Computed values

Crystal & Case & Theory & Remark & Result \\
\hline
tetragonal (P42/nmc) ZrO2 with Cr on 18.8% of the cation sites and compensating vacancies on 4.69% of the O sites & stress-free, one quasi-random Zr26Cr6O61 cell & r2SCAN+rVV10 & this method missed its lab check; the tetragonal cell is distorted, and is tetragonal only on average & ε$_r$^S (static, mean) 27.4; smallest principal value of ε$_r$^S (static) 23.2; intermediate principal low-frequency dielectric constant at constant strain, ionic plus electronic 27.3; greatest principal value of the static relative permittivity tensor at zero strain change 31.7 \\
clean GaAs(110) surface with an adsorbed Al_4 cluster & lowest-energy isomer identified, without surface reaction & DFT-PBEsol & the same calculation in r2SCAN+rVV10 missed its lab check; may include a change of the surface itself; an atom lies within the surface; the flat form isn't level & energy to remove one atom from the cluster as an isolated adatom 1.05 eV \\